Calculated properties

formula, space group, case, method, calculated band gap [eV]
BiPd₂Te, P-6m2, uniaxial strain ∥ [1-100]: +1.2%, DFT (r2SCAN), 0.0